At the r²SCAN level, tetragonal Zn7AuY2 (P-4m2) shows a field gradient Vzz (Au) of -14.3 ×10²¹ V/m², a field gradient's asymmetry (Au) of 0.00, a quadrupole coupling size (Au) of 189 MHz and a highest NQR line (Au) of 94.6 MHz.